DFT results

Mg4In5Sn in P4/mmm by r2SCAN => ΔH_f -0.08 eV/atom
tetragonal Co4YLaP4 in P4/mmm, No. 123 by r2SCAN => n(La 5d) per atom summed over filled states 2.2, La 5d-band center vs. E_F (occupied states) -3.10 eV, n(La 4f) per atom summed over filled states 0.2, La 4f-band center vs. E_F (occupied states) -1.85 eV, n(Y 4d) per atom summed over filled states 2.3, n(Co 3d) per atom summed over filled states 8.0
monoclinic TaBiBa2S6 in C2/m, No. 12 by r2SCAN+rVV10 => hole effective mass at 22° from [101] 1.1 m₀, effective mass of holes in the b direction 1.2 m₀, hole effective mass at 12° from [10−1] 1.8 m₀
monoclinic C11H10N2O3 in P21/m, No. 11 by r2SCAN+rVV10 => calculated direct band gap 1.75 eV
orthorhombic VScCsF6 in Imma, No. 74 by HSE06 => size of the largest magnetic moment inside any vanadium atomic sphere 2.26 μ_B
rhombohedral trichlorosulfonium hexachloroantimonate in R-3m, No. 166 by r2SCAN+rVV10 => nearest-neighbour bond length d(S–Cl) 2.00 Å, nearest-neighbour bond length d(Sb–Cl) 2.39 Å
Gd3FeO6 in Cmc21 by r2SCAN+U => n(Gd 5d) per atom summed over filled states 1.2, centre of gravity of the occupied Gd 5d states with respect to the top of the valence band -2.42 eV, n(Gd 4f) per atom summed over filled states 7.1, centre of gravity of the occupied Gd 4f states with respect to the top of the valence band -2.15 eV, n(Fe 3d) per atom summed over filled states 5.7, centre of gravity of the occupied Fe 3d states with respect to the top of the valence band -4.87 eV
rhombohedral InZr2N in R-3m, No. 166 by r2SCAN => compression modulus 139 GPa
HfPt12Sn3 in P4/mmm by r2SCAN => 5d-projected local density of states at the Fermi level per eV per hafnium atom 0.021, 5d-projected local density of states at the Fermi level per eV per platinum atom 0.33, 5s-projected local density of states at the Fermi level per eV per tin atom 0.001, 5p-projected local density of states at the Fermi level per eV per tin atom 0.067
hexagonal Cd2Rb2SbP in P-6m2, No. 187 by r2SCAN+rVV10 => Fermi-level density of states g(E_F) in the presence of SOC 0.006 per eV per atom
orthorhombic Bi3Sc5 in Pnma, No. 62 by r2SCAN => number of electrons per f.u. not assigned to any atom 0.26
triclinic RuZr6O in P-1, No. 2 by r2SCAN => mean imaginary part of the interband dielectric function from 800 to 2500 nm 40